[DD-r²SCANH with spin-orbit coupling] SrZn2O3 in Immm: E_g^dir − E_g (DD-r2SCANH) = 0.67 eV
[r²SCAN+rVV10 with HSE06 band edges] cubic Mo3Ga(100) on a triclinic CaGe2O5(100) substrate (remark: this method failed a lab check: a barrier's change between two metals on one substrate): Schottky barrier height for electrons = 1.20 eV, Schottky barrier height for holes = 3.47 eV
[HSE06+SOC] junction between GaAs0.6875P0.3125 and Hg0.1875Zn0.375Mg0.4375S, (110) orientation, at the in-plane lattice constant of Ge: barrier height for holes going from GaAs0.6875P0.3125 to Hg0.1875Zn0.375Mg0.4375S = 1.56 eV, theoretical bandgap of GaAs0.6875P0.3125 = 1.51 eV, theoretical bandgap of Hg0.1875Zn0.375Mg0.4375S = 2.83 eV
[r²SCAN+rVV10] triclinic HfZrO4(110) [baddeleyite (110)] with a face-centered cubic Au(100) overlayer (remark: this method failed a lab check: work of separation): work of interfacial separation = 1.00 J/m^2